Within PBE, a neutral Sr vacancy in tetragonal SrMoO₄ (24-atom cell) is found to have a net spin moment of the cell of 2 μB and a largest spin moment on one atom of 0.354 μB.
Within PBE, neutral antisite Ga on the P sublattice in tetragonal ordered GaP₀.₅Sb₀.₅ [P4̄m2] (32-atom cell) (remark: doubtful) is found to have a net spin moment of the cell of 0.295 μB and a largest spin moment on one atom of 0.037 μB.
Ga on the Ge site in orthorhombic SnGeSiN₄ [Imma] (1 in 4) was studied in r2SCAN, where its net spin moment of the cell equals 0.966 μB and its largest spin moment on one atom equals 0.106 μB.
Within r2SCAN, Cu on the Zn site (site 5 of 5) in monoclinic MgZn₅O₆ [Cm] (1 in 15) is found to have a net spin moment of the cell of 1 μB and a largest spin moment on one atom of 0.660 μB.
Ta on the Ti site in rhombohedral BaFe₂TiO₆ [R3] (1 in 4) was studied in PBE, where its net spin moment of the cell equals 0.994 μB and its largest spin moment on one atom equals 3.691 μB.
N on the O site in rhombohedral BaTiO₃ [R3m] (1 in 21) was studied in PBEsol, where its net spin moment of the cell equals 1 μB and its largest spin moment on one atom equals 0.515 μB.
Neutral interstitial H in tetragonal ordered Hf₀.₇₅Ti₀.₂₅O₂ [I4̄2m] (24-atom cell) was studied in PBEsol, where its net spin moment of the cell equals 1 μB and its largest spin moment on one atom equals 0.541 μB.
Within rev-vdW-DF2, Ga on the Cd site in monoclinic CdCl₂ [C2/m] (1 in 12) is found to have a net spin moment of the cell of 1 μB and a largest spin moment on one atom of 0.391 μB.
Within PBE+D3(BJ), a neutral Se-on-W antisite in 2H-WSe2 [P63/mmc] (24-atom cell) (remark: doubtful) is found to have a net spin moment of the cell of 0.118 μB and a largest spin moment on one atom of 0.057 μB.
In on the Si site (next to 4 Si) in cubic ordered Si₀.₆₂₅Ge₀.₃₇₅ [P4̄3m] (20% In) was studied in r2SCAN (remark: doubtful), where its net spin moment of the cell equals 0.312 μB and its largest spin moment on one atom equals 0.049 μB.
N on the O site (4-fold site) in hexagonal La₂O₃ (1 in 18) was studied in r2SCAN+D3(BJ), where its net spin moment of the cell equals 1 μB and its largest spin moment on one atom equals 0.655 μB.
Within rVV10, Fe on the Ga site in hexagonal TlGaSSe [P6̄m2] (1 in 8) (remark: doubtful: the moment doesn't fit the electron count, so bands are partly filled on this k-mesh) is found to have a net spin moment of the cell of 3.222 μB and a largest spin moment on one atom of 2.824 μB.
Within PW91, Cr on the W site in hexagonal WMoS₂Te₂ [P6̄m2] (1 in 4) (remark: doubtful) is found to have a net spin moment of the cell of 0.242 μB and a largest spin moment on one atom of 0.487 μB.
Within PBE, Ta on the Zr site in hexagonal Mg₂Zr₃O₈ [P6₃mc] (1 in 6) is found to have a net spin moment of the cell of 0.998 μB and a largest spin moment on one atom of 0.411 μB.
C on the N site (next to 1 Ge and 2 Si) in tetragonal ordered Ge₀.₅Si₂.₅N₄ [I4̄] (6.25% C) was studied in PBEsol, where its net spin moment of the cell equals 0.999 μB and its largest spin moment on one atom equals 0.347 μB.
Zr on the Bi site (site 1 of 2) in a sheet of Bi₂InSbTe₆ (1 in 4) was studied in PBEsol (remark: doubtful), where its net spin moment of the cell equals 0.332 μB and its largest spin moment on one atom equals 0.066 μB.